Calculations on interstitial He (He(i)) in CaLa2Ni6 (P6/mmm) with r2SCAN yield a binding energy of one added He atom of -1.67 eV, a volume that one added He atom takes up of 5.8 Å³ and a change of the cell's net moment with one He atom added of 0.01 μB.

Calculations on the (101) surface of La3Si2O (C2/c) with r2SCAN+rVV10 yield a work function of 3.1 eV.